| Compound | Space group | System | Functional | Remark | Result |
|---|---|---|---|---|---|
| O interstitial near the interfaces of HfO2 on SiO2 on Si(001) | - | 1.9 Å into the amorphous HfO2 from interface 2, the first interface of SiO2 with HfO2, bonded to 2 Hf + 1 O at charge 0, bonded to 3 Hf at charge -2 | HSE06 hybrid DFT | one site in one model; one charge is only metastable; this method missed its lab check; includes rebonding | ΔQ = (Σ m_i ΔR_i²)^½ between charge states 0 and -2 16.1 amu^½ Å |
| Al diffusion along the (20-21)[1-210] symmetric tilt grain boundary in hcp Ru | - | - | r2SCAN meta-GGA | this method missed its lab check | Q along [1-210] (formation + migration) 3.03 eV; Q along [10-1-4] (formation + migration) 4.45 eV; activation energy in the easiest direction minus the bulk value -1.73 eV; lowest grain-boundary diffusion activation energy relative to bulk, including the segregation energy -2.33 eV |
| ZrO2 in the amorphous state | - | reaction Zr-O + H2S → Zr-SH + H-O of one molecule with one Zr-O bond, bond selected as typical, Zr–O distance 2.04 Å, first shell of 6 O for the attacked Zr and 3 Zr for the leaving O, Zr–O–Zr angles involving the bond 106°, 142° | r²SCAN+rVV10 | not checked against measurements; a learned potential made the glass; other bonds change too; the search is unsure in glasses with a metal | reactant complex energy with respect to the isolated molecule and the empty glass 2.16 eV |
| W substituting for Hf near the interface of amorphous HfO2 on single-layer WS2 | - | a-HfO2 side, 2.8 Å from interface 1, site with 6 O nearest neighbors | HISS | one site in one model; shallow levels aren't counted | stable defect charge at E_F = E_V of 1L-WS2 2 e; net charge of the most stable defect state when the Fermi level is aligned with the CBM of the WS2 monolayer 1 e |
| interstitially incorporated Nb in amorphous W39Si23N38 | - | atom relaxed after insertion at the largest voids, unweighted mean over sites | RPBE on r²SCAN geometries | the same calculation in r2SCAN missed its lab check; a learned potential made the glass; the glass settled further at some sites; other atoms move most in some hops; single hops understate the barrier to diffusion | activation energy of the lowest-barrier elementary jump 1.63 eV |
| Ga2O3 in the amorphous state | - | H that isn't a hydroxyl's at an O vacancy holding one H (charge 0; with one electron trapped on metals) | r2SCAN meta-GGA | not checked against measurements; a learned potential made the glass; such forms are almost never the stable ones; some sites may ionize in a larger cell | mean ¹H Fermi contact hyperfine coupling across 33 sites 67 MHz; minimum isotropic ¹H hyperfine coupling constant over 33 sites -35 MHz; maximum isotropic ¹H hyperfine coupling constant over 33 sites 319 MHz; 1σ spread in A_iso(¹H) across 33 sites 82 MHz; mean isotropic hyperfine coupling constant of ¹H over the 11 sites bonded to 1 Ga 88 MHz; mean isotropic hyperfine coupling constant of ¹H over the 19 sites bonded to 2 Ga 51 MHz |
| Mo | Im-3m | randomly placed Re atoms on Mo sites, 25.0 per 100 lattice sites | r²SCAN on PBEsol geometries | - | approximate relative contribution of molybdenum to the PDOS at E_F 73 %; approximate relative contribution of rhenium to the PDOS at E_F 27 % |
| hydroxylated monoclinic HfO2(-111) with terminal and bridging OH densities of 2.3 and 2.3 nm⁻² respectively | - | band of the C-H stretch of CH2 bonded to Al and C (the lower in wavenumber of 2 such; one mode per cell) at the reacting site after the step O-H* + AlEt3 → O-AlEt2* + C2H6, 1.3 nm² surface cell | r²SCAN+rVV10 | the product may have lower forms | mean internuclear distance r of the bonds taking part in the stretch 1.108 Å; bond-parallel Cartesian force constant k_∥ between the two bonded atoms 26.1 eV/Å² |
| alpha-Al2O3 | R-3c | interstitial Rh, charge 0, spin 1/2, about C1 symmetry, nucleus: O with 3 Al at 1.82 to 1.93 Å and 1 Rh at 2.03 Å, 2.03 Å from the atom with the most spin | r²SCAN on HSE06 geometries | - | ¹⁷O C_Q -2.72 MHz; spin density integrated over the atom's Voronoi cell 0.056 electrons |
| α-cristobalite SiO2 cut along the (101) plane and hydroxylated to 4.9 Q³ Si–OH groups per nm² | - | etch step (*O)3Si(CH3) + H2O(g) → (*O)2Si(CH3)(OH) + *OH (H2O breaking the Si-O back bond), cell area 1.63 nm² | RPBE//r²SCAN+rVV10 | not checked against measurements | ΔE_ads prior to reaction (< 0 when bound) -0.38 eV |
| gas-phase dissociative ionization e⁻ + SnHEt3 → SnHEt2⁺ + C2H5 + 2 e⁻ | - | - | CCSD(T)//ωB97X-D3(BJ) | not checked against measurements | minimum energy thermochemically required for the reaction at 0 K 9.35 eV |
| gaseous AlC8H23Si2, the monomer of Al3(CH2SiMe3)6H3 (CH2SiMe3 has SMILES C[Si](C)(C)[CH2-]) | - | from the solid, SG P21/c, 4 formula units in the primitive cell, crystallographic disorder modelled as ordered | rev-vdW-DF2 | - | electric dipole moment 0.84 D |
| Br-doped ZnO (P63mc, 1.39% of O sites substituted, 5.9×10²⁰ cm⁻³) | - | periodic dopants in the neutral charge state, lattice vectors of the r2SCAN-relaxed undoped host, spin-orbit effects omitted | r2SCAN meta-GGA | not checked against measurements | height of the Fermi level above the conduction band bottom for rigid-band doping of the pure crystal to the same free-electron density 0.869 eV; density of states at E_F with the host bands unperturbed and E_F shifted to give the same electron concentration 1.4e+21 per eV per cm³ |
| third transition state in the aqueous cleavage of the Si-Si bond of SiH(OH)-Si on an edge of a ten-atom cage cut from silicon and capped with H, as on a (100) face (a cluster model of silicon) by water (helped by H3PO4) | - | 3 further explicit waters, etchant at 1 mol/L, associative path; at this point: 2 H transfers | B3LYP-D4/C-PCM | - | length of the Si–Si bond to the leaving group 4.213 Å; imaginary frequency magnitude 787 cm⁻¹ |
| one oxygen atom introduced into the amorphous Ti47N33O20 structure | - | ensemble average over cells, no zero-point contribution | r2SCAN meta-GGA | not checked against measurements; a cell of the glass isn't fully settled; the settled glass's own saddles weren't calculated, which makes the barrier unsure; one hop may have a higher saddle; an unconverged hop may be higher; exchange with the host's own atoms wasn't searched, and may be easier; for H in metallic glasses such barriers are mostly above the measured ones; a learned potential made the glass | per-atom permeation barrier with respect to gaseous triplet O2 -2.18 eV |
| AlN(0001) after 6.0 HF per nm² adsorb on a surface having three Al–OH and one Al–H2O per four top-layer Al atoms | - | 1.00 nm² supercell | r²SCAN+rVV10 | a rebuilt layer, which a real surface needn't reach; from a provisional projection; the polar slab has an unscreened field; the starting surface has a lower form | mean ICOHP of the intact N–Al back bonds before modification, for surface N bonded to 1 H of the added atoms -5.74 eV; mean ICOHP per intact N–Al back bond in the modified surface, surface N carrying 1 added H -5.59 eV |
| Nb2O5 in the amorphous state | - | reaction Nb-O + HF → Nb-F + H-O of one molecule with one Nb-O bond, single typical site: bond length 2 Å, Nb under attack with 6 O neighbors, departing O with 2 Nb neighbors and a bond angle of 163° | PBE0-D3(BJ) on r²SCAN+rVV10 geometries | a learned potential made the glass; the attacked bond doesn't fully break | calculated supercell bandgap at the Γ point in the transition state 4.88 eV; calculated zone-centre energy gap of the cell at the product geometry 4.94 eV |
| atomic Cl on mixed-terminated (Al/Rh) RhAl(110) precovered with 5.9 AlCl species per nm² | - | supercell area of 1.01 nm² | optB88-vdW//rev-vdW-DF2 | the same calculation in rev-vdW-DF2 missed its lab check on clean surfaces; an adsorbed state may be short-lived | adsorption energy E_ads (negative = bound) -2.98 eV; change in adsorption energy relative to the clean surface (positive = weaker binding) 0.53 eV |
| bare rutile TiO2(110) | - | ordered monolayer of the phosphonic acid C12H24F3O3P (R-PO(OH)2 → RPO3H* + H*, R = 12,12,12-trifluorododecyl, H* on a surface anion) | optB88-vdW on rev-vdW-DF2 geometries | this kind of calculation missed its lab check; sensitive to the slab's thickness; at one density or more, not every molecule is bonded to the surface; at one density or more, protons moved, so the layer isn't quite the equation's product | grafting density giving the lowest per-molecule energy (of 2.61, 3.49 and 3.92) 2.61 molecules/nm² |
| lutetium-doped Hf0.5Zr0.5O2 in the polar Pca2_1 phase, Lu on 6.25% of cation sites with compensating V_O on 1.56% of O sites | - | -2% biaxially strained (001) film, disorder represented by a single Hf15Zr15Lu2O63 SQS, concerted polarization flip along the tetragonal pathway | DFT-LDA | not checked against measurements | polarization switching barrier 36.7 meV per formula unit; reaction energy of polarization switching, E_final − E_initial, without dopant rearrangement 11.0 meV per formula unit; spontaneous polarization P_s (half the switched charge along c) 56.4 μC/cm2 |
| diamond cubic Si | Fd-3m | As on Si's site next to interstitial Si, net spin 0 μB at charge +1 and 1 μB at charge 0 | HISS | it has rearranged away from the named sites; this method missed its lab check | E(+1/0) - E_VBM 0.46 eV; E_CBM - E(+1/0) 0.95 eV |
| amorphous HfO2 on amorphous InGaZnO4 | - | O atom (bonded to 1 H at 0.96 Å, 1 In at 2.23 Å and 2 Hf at 2.42 to 2.43 Å; bonded to the added H; 0.6 Å into the amorphous InGaZnO4 from the interface) at interstitial H (charge +1; 1.0 Å into the amorphous InGaZnO4 from the interface) in a stack | r²SCAN ΔSCF on HSE06 geometries | atoms' shifts narrowly missed their lab check; one small model of the interface | O 1s BE shift vs. the same atom without the defect 2.43 eV |
| amorphous InZnO_x (In/Zn = 5/1) | - | Zn atom (bonded to 4 O; 2.72 Å from the defect) at an O vacancy (charge +2; the missing O was bonded to 2 In and 2 Zn; nearest metals Zn at 2.3 Å, In at 2.4 Å, In at 2.4 Å, Zn at 2.7 Å and In at 3.8 Å) | r2SCAN meta-GGA | such values missed their lab check; a learned potential made the glass; the sign means little, as η is near 1 | ⁶⁷Zn quadrupole coupling C_Q (eQV_zz/h) 31.1 MHz; electric field gradient asymmetry parameter 0.97 |
| a-In–Ga–Zn–O with cation ratio In:Ga:Zn = 4:2:3 | - | nearest metal to an H on metal at an O vacancy holding one H (charge -1; with two electrons trapped on metals) | r²SCAN ΔSCF | not checked against measurements; a learned potential made the glass; some sites may ionize in a larger cell; some sites include a lasting rearrangement of the glass; most sites are probably less stable than at charge +1 | 1σ scatter in ΔE_B(Ga 2p) over 8 sites where the atom is Ga 0.27 eV |
| hexagonal La2O3 | - | point defect Ni_La, charge -2, spin 1/2, about C1 symmetry, nucleus: La with 7 O at 2.37 to 2.75 Å, 4.63 Å from the atom with the most spin | HSE06 hybrid DFT | hardly checked against measurements for such a metal; the isotropic part lacks core polarization | ¹³⁹La Fermi contact hyperfine coupling 13.2 MHz; b(¹³⁹La) (A∥ = a_iso + 2b) 1.89 MHz |
| amorphous InZnO_x (In/Zn = 1/1) | - | O atom (neighbours Zn at 1.88 Å (which has 4 O), In at 2.01 Å (4 O), In at 2.15 Å (6 O); 2.73 Å from the defect) at an O vacancy holding two H (charge 0; as two H on metals; the missing O was bonded to 3 In and 1 Zn; nearest metals Zn at 1.9 Å, In at 2.1 Å, In at 2.2 Å, In at 2.8 Å and In at 3.0 Å) | r2SCAN meta-GGA | not checked against measurements; a learned potential made the glass; with the core hole its sign may differ | O 1s BE shift (initial state only) vs. mean O BE of the defect-free film -0.17 eV; O 1s binding energy shift without final-state effects, relative to the same atom in the absence of the defect -0.38 eV |
| O3/F-covered GaN(0001), 3 F per 4 top Ga | - | adsorbed as the whole molecule, 0.95 per square nanometre | r²SCAN+rVV10 | the gap nearly closes, so it's sensitive to the cell and method; the slab has an unscreened polarization field; a bond of the surface opens | net Bader charge of the adsorbate -0.71 e; adsorbate-induced shift of the vacuum level -0.52 eV; absolute Hirshfeld spin moment of the adsorbate 0.92 μ_B |
| bare CoSi2(111), ending in a Si-Co-Si trilayer | - | ordered monolayer of the phosphonic acid C8H19O3P (R-PO(OH)2 → RPO3H* + ½ H2, R = octyl), 4.1 molecules per nm², 2 per cell | r²SCAN+rVV10 on rev-vdW-DF2 geometries | not checked against measurements; a packing that reacted further is lower, so the layer may not last; a proton has passed between the heads, so the equation gives their average form; includes a rearrangement of the surface | monolayer formation energy per molecule from the uncoated substrate and the vapor (negative values favorable) -2.88 eV |
| a-In–Ga–Zn–O with cation ratio In:Ga:Zn = 3:1:2 | - | O atom (bonded to 3 In and 1 Zn; 3.83 Å from the defect) at an O vacancy with one H 2.8 Å away (charge -1; as H on metal; the missing O was bonded to 1 In, 1 Ga and 2 Zn; the metals nearest to the vacant site are Ga at 1.5 Å, In at 1.8 Å, Zn at 2.7 Å, Zn at 2.9 Å and Zn at 3.0 Å) | HSE06 on r²SCAN geometries | such values missed their lab check; a learned potential made the glass; it may ionize in a larger cell; metals trap two of the electrons, and in HSE06 such forms are almost never as stable as charge +1 | ¹⁷O C_Q 4.01 MHz |
| substitutional Sb on the Ir site in amorphous Ir45Ta55 | - | averaged over sites | r2SCAN meta-GGA | not checked against measurements; a learned potential made the glass; only 2 sites gave a value | energy of substitution with Sb and Ir chemical potentials taken from the bulk elements 1.73 eV |
| 3C-SiC | #216 | nearest-neighbor Al_Si–H_i pair, 3C polytype, charge 0, Cs symmetry, local vibrational mode: the 3rd highest of 3, a bend or wag of H across its bond to C, in a phonon gap | r2SCAN meta-GGA | - | proportion of the vibrational mode's kinetic energy localised on the hydrogen of the defect 0.55; kinetic energy distribution (KED) fraction for one carbon atom 1.10 Å from the defect's hydrogen 0.03; displacement angle θ relative to ⟨110⟩ (defect H) 0 ° |
| dimerized (100) surface of Si0.5Ge0.5 with (2×1) periodicity and one chlorine atom adsorbed on each dimer atom | - | Si atom (in H8NSi3; bonded to 3 H and N; one of 2 alike) of reacted trisilylamine (split into ClH8NSi3 (with Cl from the slab, with no bond to the surface) and H (on Ge)), areal coverage of 0.82 per square nanometer | HSE06 ΔSCF on r²SCAN+rVV10 geometries | not checked against measurements; one random arrangement of the alloy; other products may be lower | ΔBE(Si 2p3/2) vs. Si bonded to 3 H and N in SiH3(NSi2H6)(g) -0.85 eV |